1. amorphous gallium zinc oxide with an atomic Ga:Zn ratio of 1:2, O atom (neighbours Ga at 1.81 Å (which has 4 O), Zn at 1.93 Å (4 O), Zn at 1.95 Å (4 O); 3.37 Å from the defect) at an O vacancy holding one H (charge -1; as H on metal; the missing O was bonded to 2 Ga and 1 Zn; nearest metals Zn at 1.6 Å, Ga at 1.8 Å, Zn at 3.0 Å, Ga at 3.2 Å and Zn at 3.3 Å): DFT-r2SCAN (remark: such values missed their lab check; a learned potential made the glass; metals trap two of the electrons, and in HSE06 such forms are almost never as stable as charge +1) C_Q(¹⁷O) 5.71 MHz, EFG asymmetry parameter η 0.23
2. amorphous In-Ga-Zn oxide (In:Ga:Zn = 4:2:3), O atom (bonded to 1 In and 2 Ga; 2.52 Å from the defect) at an O vacancy holding two H (charge 0; as two H on metals; the missing O was bonded to 2 In and 2 Ga; nearest metals Ga at 1.7 Å, Ga at 2.2 Å, In at 2.4 Å, In at 2.4 Å and Zn at 3.6 Å): HSE06 on r2SCAN geometries (remark: such values missed their lab check; a learned potential made the glass; the sign means little, as η is near 1) C_Q(¹⁷O) 4.44 MHz
3. amorphous multicomponent oxide with In, Ga and Zn cations in a mole ratio of 1:3:2, 11 non-hydroxyl O atoms (those within 4 Å of the defect) at interstitial H (charge +1; as a hydroxyl; nearest metals Ga at 2.5 Å, Zn at 2.6 Å, Zn at 2.6 Å, Zn at 2.7 Å and Zn at 2.7 Å): DFT-r2SCAN (remark: not checked against measurements; a learned potential made the glass; without the cell's charged background, about 0.2 eV higher per unit of positive charge) average O 1s XPS binding-energy shift (initial-state approximation, referenced to the same atoms without the defect) 0.14 eV
4. pristine Mo(110), ordered monolayer of the amine C8H19N (R-NH2 → RNH2*, R = octyl), coverage 4.09 molecules nm⁻², 2 per surface cell: BEEF-vdW on rev-vdW-DF2 geometries (remark: not checked against measurements) monolayer formation energy per molecule from the uncoated substrate and the vapor (negative values favorable) -1.12 eV, work function of the surface without the monolayer 4.79 eV
5. the reaction 1/2 [RhCl3]2(g) + 3/2 HCOOH(g) → Rh(s) + 3/2 CO2(g) + 3 HCl(g): optB88-vdW//rev-vdW-DF2 (remark: this method missed its lab check, putting depositions too far uphill) reaction energy (electronic) -1.55 eV, thermodynamic driving force as ΔG of reaction at 200 °C, each gas at 1 bar -3.23 eV, thermodynamic driving force as ΔG of reaction at 300 °C, each gas at 1 bar -3.52 eV, thermodynamic driving force as ΔG of reaction at 400 °C, each gas at 1 bar -3.81 eV
6. Ir(111) surface with a 1/4 ML (2×2) oxygen overlayer in fcc hollow sites, surface O atom (bonded to 3 Ir, and to Ti of the adsorbate; 0.1 Å above the adsorbate-free surface's top heavy atom) beside intact adsorbed TiCl4, surface concentration Γ = 0.98 nm⁻²: RPBE ΔSCF on r2SCAN+rVV10 geometries (remark: its lab check passed, but had no case like this) binding energy E_b of the oxygen 1s level with respect to the Fermi energy after calibration to one experimental line 530.58 eV
7. cubic Y₂O₃ (Ia3̄, No. 206), V_Y, charge +2, spin 3/2, on the Y site with 6 O at a mean 2.28 Å, about C2 symmetry, nucleus: Y with 6 O at 2.23 to 2.32 Å, 2.28 Å from the atom with the most spin, mean of 2 alike: r2SCAN on HSE06 geometries (remark: the state is in doubt; the ground state is unsure) net unpaired spin inside the atomic Voronoi polyhedron -0.005 electrons
8. initially bare α-MoO3(010), after replacing 7.0 O per nm² by 2 F each, reaction O(surface) + 2 HF(g) → 2 F(surface) + H2O(g), 1.29 nm² cell: HSE06//r2SCAN+rVV10 (remark: not checked against measurements; a rebuilt layer, which a real surface needn't reach; the slab may be too thin) mean reaction energy between zero coverage and this coverage -0.44 eV, mean reaction energy between 5.4 nm⁻² and this coverage -0.86 eV
9. aqueous cleavage of the Si-O bond of Si(OH)2F-OSiH3 (a cluster model of SiO2) by water (helped by NH4⁺), 3 additional explicit water molecules, 1 M etchant, associative mechanism: LC-ωPBE-D3(BJ)/SMD//B3LYP-D4 (remark: this method missed its lab check) G_rel of the reactant complex (RC) at 25 °C, with the infinitely separated reactants set to zero 17.2 kJ mol⁻¹, ΔG of TS1 for Si-O bond formation at 25 °C with respect to the separate reactants 51.8 kJ mol⁻¹, Gibbs free energy of the first intermediate (adduct) relative to the separated reactants at 25 °C 41.7 kJ mol⁻¹, G(INT2, adduct) − G(separated reactants) at 25 °C 54.4 kJ mol⁻¹, Int3 adduct free energy vs. free reactants (25 °C) 52.3 kJ mol⁻¹, G_rel of the 4th TS (Si–O bond-breaking step, 25 °C, separated reactants as reference) 59.8 kJ mol⁻¹
10. O-site N in amorphous In-Zn mixed oxide ([In]:[Zn] = 1:5), charge 0, with N bonded to Zn at 1.94 Å, Zn at 1.97 Å, Zn at 2.03 Å, In at 2.28 Å: DFT-r2SCAN (remark: a learned potential made the glass) Bader partial charge on that nitrogen -1.20 e
11. Si₂H₆* on Si-terminated Mo₃Si(110): optB88-vdW//rev-vdW-DF2 (remark: the same calculation in rev-vdW-DF2 missed its lab check; an adsorbate has partly split) E_ad (negative = bound) -1.53 eV, formation energy with SiH₄(g) and H₂(g) as reference states -1.40 eV
12. adsorbate-free α-Al₂O₃(0001), ordered monolayer of the carboxylic acid C9H18O2 (R-COOH → RCOO* + H*, R = octyl, H* on a surface anion), coverage 5.11 molecules nm⁻², 1 per surface cell: rev-vdW-DF2 (remark: not checked against measurements) monolayer formation energy per molecule from the uncoated substrate and the vapor (negative values favorable) -2.74 eV, area-normalized reaction energy with respect to the uncoated substrate and the vapor (negative values favorable) -14.0 eV/nm²
13. gas-phase dissociation SiMe(NEt2) → Si(NEt2) + CH3: r2SCAN-D4//ωB97X-D3(BJ) (remark: not checked against measurements) energy required to break the bond at T = 0 K 2.81 eV
14. Cu substituting for Sc at the coincidence interface of Al3Sc(111) with Ti-terminated TiN(111), one solute atom per 0.87 nm², matched at 1:4 surface cells, rotated by 0°, TiN strained by -3.4% and -3.4%: RPBE (remark: the same calculation in r2SCAN missed its lab check; an idealized interface, with no sites tried inside the TiN; the conductor would break within itself first) change in Griffith work of interfacial separation per solute atom (Rice-Wang, negative if embrittling), solute on the Al₃Sc fracture surface 0.69 eV
15. low quartz (SiO₂), Liᵢ–C_Si, charge +1, C2 symmetry, local vibrational mode: the 3rd highest of 3, in a phonon gap: HSE06 at r2SCAN's lattice (remark: its lab check passed, but had no case like this) harmonic frequency ω 990 cm⁻¹
16. WC (P6̄m2, No. 187), freestanding (0001) thin film (t = 4.97 nm), conduction along [112̄0] at 300 K, 35 layers of atoms, each face ending in tungsten: PBEsol + non-self-consistent spin-orbit coupling on rescaled r2SCAN geometries (remark: not checked against measurements) ballistic Landauer conductance per unit width at μ − E_F = -0.2 eV 24.8 G₀/nm, ballistic Landauer conductance per unit width at μ − E_F = -0.1 eV 22.7 G₀/nm, ballistic Landauer conductance per unit width at μ − E_F = +0.1 eV 18.1 G₀/nm, ballistic Landauer conductance per unit width at μ − E_F = +0.2 eV 16.0 G₀/nm
17. adsorbed CH₃CH₂CH on the silicon-terminated (210) surface of HfSi (indexed with b < c < a): rev-vdW-DF2 (remark: this method missed its lab check) formation energy with CH₄(g) and H₂(g) as reference states 1.51 eV
18. Si, Oᵢ–Al_Si, charge -1, C1 but nearly Cs symmetry, atom: the defect's Al, with 1 O and 3 Si as neighbours: DFT-r2SCAN Einstein wavenumber ν̃_E in the stiffest direction with the remaining atoms held fixed 526 cm⁻¹, Einstein-oscillator wavenumber ν̃_E for one atom vibrating along its second-stiffest axis in an otherwise rigid lattice 356 cm⁻¹, Einstein wavenumber along the softest principal axis (all other atoms fixed) 354 cm⁻¹
19. bare RuAl(110) surface, Cl atom (bonded to Si, and to Ru of the surface; one of 2 alike) of intact adsorbed SiMeCl3, surface concentration Γ = 1.00 nm⁻²: RPBE ΔSCF on r2SCAN+rVV10 geometries (remark: its lab check passed, but had no case like this; at best metastable, as a reacted form is lower) binding energy E_b of the chlorine 2p3/2 level with respect to the Fermi energy after calibration to one experimental line 200.46 eV
20. the gas-phase reaction CoI → Co + I: a collision-limit estimate on ωB97M(2)//PBE0-D3(BJ) (remark: not checked against measurements; spin-orbit coupling is treated only roughly) log10 of an upper bound on the high-pressure rate constant in s⁻¹ at 200 °C -13.6, log10 of an upper bound on the high-pressure rate constant in s⁻¹ at 300 °C -8.6, log10 of an upper bound on the high-pressure rate constant in s⁻¹ at 400 °C -5.1
21. ZnO (P63mc), Hg on Zn's site at the inversion domain boundary of the type IDB* on (10-10), charge 0: HSE06 on r2SCAN geometries (remark: not checked against measurements) segregation energy at the site closest to the fault plane (negative = bound) -0.067 eV
22. gas-phase ion-pair formation e⁻ + RhCp(C2H4)(CO) → RhCp(CO)⁻ + C2H4⁺ + e⁻: PBE0-D3(BJ)//ωB97X-D3(BJ) (remark: not checked against measurements) thermochemical threshold at 0 K 10.77 eV
23. t-phase ZrO₂ (P42/nmc) with 6.25% Ag (cation-site basis) and 4.69% compensating O vacancies (O-site basis), zero stress, one Zr₃₀Ag₂O₆₁ special quasirandom structure (SQS): DFT-r2SCAN (remark: not checked against measurements; the tetragonal cell is distorted, and is tetragonal only on average) shortest edge length of the pseudo-cubic unit cell 5.125 Å, intermediate edge length of the pseudocubic cell 5.126 Å, longest edge of the pseudocubic cell 5.194 Å
24. gas-phase reaction SiH3(OCH2CF3) → SiH2 + CF3CH2OH: ωB97M(2)//PBE0-D3(BJ) (remark: not checked against measurements) one-step enthalpic barrier at 298 K 326.0 kJ mol⁻¹
25. NH₃* + I* → NH₂* + HI* on the Mo/N-terminated β-Mo₂N(001) surface: r2SCAN+rVV10//rev-vdW-DF2 (remark: the same calculation in rev-vdW-DF2 missed its lab check; the program warned about an electronic state) E_a relative to separately adsorbed reactants 2.54 eV
26. polar orthorhombic (Pca21) HfO2 with Ca on 3.12% of the cation sites and compensating vacancies on 1.56% of the O sites, (001) film at 0% biaxial strain, one quasi-random Hf31CaO63 cell: r2SCAN+rVV10 (remark: not checked against measurements) a lattice parameter 5.235 Å, unit-cell dimension along the b axis 5.021 Å, unit-cell edge c 5.063 Å
27. NiAl (Pm-3m), Ti-Ti pair (Ti on Al's site), CsCl type structure, 108-site supercell: RPBE on rescaled r2SCAN geometries (remark: not checked against measurements; may not be converged with the k-mesh; only an order of magnitude, with no vibrational entropy) log₁₀ K_pair at 100 °C (dilute-limit equilibrium ratio of pair concentration to the product of isolated-solute concentrations, all per host atom) 1.6, log₁₀ K_pair at 400 °C (dilute-limit equilibrium ratio of pair concentration to the product of isolated-solute concentrations, all per host atom) 1.4
28. EI fragmentation HfH₃(SH) + e⁻ → [SH]⁺ + HfH₃ + 2e⁻ (gas phase): PBE0-D3(BJ)//ωB97X-D3(BJ) (remark: not checked against measurements) thermochemical threshold at 0 K 14.64 eV
29. Al(C₂H₅)I(ads) → AlI(ads) + C₂H₅(ads) on Al₃Ta(110) with Al termination: harmonic transition-state theory on rev-vdW-DF2 (remark: this method missed its lab check on barriers; the surface itself rearranges; the saddle has no imaginary mode on a rigid slab) log10 of the backward rate constant in site⁻¹ s⁻¹ at 300 °C and unit coverages 9.9
30. bare Cu(111), one impact of a neutral 25 eV O atom, incident along the normal, aimed at a point 0.1 Å from the highest Cu atom, on a line that passes 0.10 Å from Cu at the top and 1.36 Å from Cu 2.1 Å below the top, slab at 0 K, at the moment of the greatest force on the projectile: r2SCAN molecular dynamics (remark: one trajectory, not a mean) net force on the projectile 129.1 eV/Å, d(projectile–nearest Cu) 1.05 Å, projectile depth d below the host's uppermost atom (d < 0 above it) -1.01 Å, kinetic energy of the projectile 0.77 eV
31. Ti(cyclo[CCHCHCHCH]) adsorbed on Si-terminated C54-TiSi2(111): rev-vdW-DF2 (remark: this method missed its lab check) formation energy, ΔE_form, using solid Ti, CH₄ gas and H₂ gas as references 3.95 eV
32. Ga substituting for one Si atom at a depth of 3.1 Å in Si-terminated PtSi(011), lattice constants ordered b < a < c: BEEF-vdW on rescaled rev-vdW-DF2 geometries (remark: the same calculation in rev-vdW-DF2 missed its lab check on pure metals) ΔE_sub (Ga from GaH₃(g) − 3/2 H₂(g), Si to Si(s)) -1.55 eV, segregation energy relative to the equivalent site 5.1 Å below the surface (negative if this site is favored) 0.04 eV